Simulation summary

When BiGeTe3 [C2/m] is calculated with r2SCAN+rVV10, the real relative permittivity (n² − k²) at 633 nm is 9.0 and the imaginary permittivity ε″ at 633 nm is 49.
When HfZr4TiSi4 [P4/m] is calculated with r2SCAN meta-GGA, the C11 is 285 GPa, the C12 is 65.4 GPa, the C13 is 89.4 GPa, the C33 is 216 GPa, the C44 is 122 GPa and the C66 is 87.4 GPa.